At the DFT (r2SCAN) level, Ca2Pd2Ag (Immm) shows a Ca-3d N(EF) per eV per Ca atom of 0.22, a Pd-4d N(EF) per eV per Pd atom of 0.11 and an Ag-4d N(EF) per eV per Ag atom of 0.039.
According to r2SCAN+U, Sr2FeSnO6 (Fm-3m) has a mean atomic volume of 12.4 A^3/atom.
At the DFT (r2SCAN) level, Sc3IrIn2Al3 (P-62m) shows a magnitude of CQ(In) of 153 MHz, a highest-frequency In NQR line of 25.5 MHz, a Vzz(Al) of -2.21 ×10²¹ V/m², a ηQ(Al) of 0.21, a magnitude of CQ(Al) of 7.82 MHz and a highest-frequency Al NQR line of 2.33 MHz.
At the DFT (r2SCAN) level, Mg5ZnSn (P4/mmm) shows a Vzz(Zn) of 2.15 ×10²¹ V/m², a ηQ(Zn) of 0.00, a magnitude of CQ(Zn) of 6.35 MHz, a highest-frequency Zn NQR line of 1.90 MHz, a Vzz(Sn) of -3.29 ×10²¹ V/m² and a ηQ(Sn) of 0.00.
According to DFT (r2SCAN), GaTi2V2S8 (Imm2) has a N(EF) of 0.053 per eV per atom.
At the r2SCAN+rVV10 level, FeAt2 (Ibam) shows a ΔE to next VB (same spin) of 0.45 eV.
At the r2SCAN+rVV10 level, Np2O3Cl4 (P-1) shows an enthalpy of formation of -2.52 eV per atom.
At the DFT (r2SCAN) level, AcPdPt2Ga2 (P-3m1) shows a plasma energy of 4.68 eV, a square root of the mean-square Fermi velocity of 6.76 ×10⁵ m/s, a ρ0λ product of 16.9 ×10⁻¹⁶ Ω m², a ħω_p,min of 2.78 eV, a Drude plasma energy (maximum over directions) of 5.38 eV and a ρ0λ along the best axis of 13.3 ×10⁻¹⁶ Ω m².
According to r2SCAN+rVV10, GaGe2Bi (I-42d) has a K0 of 55 GPa.
According to DFT (r2SCAN), aragonite-type SrCO3 has a bandgap pressure coefficient αP of -1.1 meV/GPa, a theoretical derivative of the band gap with respect to ln V of 0.07 eV, a theoretical aV (lowest direct gap) of -0.07 eV and a bulk modulus B of 62.0 GPa. In experiments on SrCO3 (Pnma), the bulk modulus is 59 GPa (strontianite (aragonite type), single crystal, 298 K, adiabatic, aggregate from single-crystal stiffnesses, Brillouin spectroscopy).
At the DFT (r2SCAN) level, FeCoSn4 (I422) shows a Sn 5p orbital occupancy per atom of 2.6 and a tin 5p band centre (filled states only, Fermi level at zero) of -3.95 eV.
At the DFT (r2SCAN) level, PbBe2(BO3)2 (P-1) shows a mean atomic volume of 10.5 A^3/atom.
At the DFT (r2SCAN) level, Sc3Mg4Ag (P4/mmm) shows a Sc-3d N(EF) per eV per Sc atom of 1.28 and an Ag-4d N(EF) per eV per Ag atom of 0.027.
According to DFT (r2SCAN), U2Re2C3 (C2/m) has a plasma energy of 1.43 eV, a square root of the mean-square Fermi velocity of 1.53 ×10⁵ m/s, a ρ0λ product of 39.8 ×10⁻¹⁶ Ω m², a ħω_p,min of 1.10 eV, a Drude plasma energy (maximum over directions) of 1.69 eV and a ρ0λ along the best axis of 29.0 ×10⁻¹⁶ Ω m².
According to DFT (r2SCAN), YPdGa2 (Cmcm) has a mean atomic volume of 18.3 A^3/atom.
According to DFT (r2SCAN), SrNiN (Pnma) has a ⟨q_Bader⟩(Sr) of 1.43 e, a ⟨q_Bader⟩(Ni) of 0.08 e and a ⟨q_Bader⟩(N) of -1.51 e.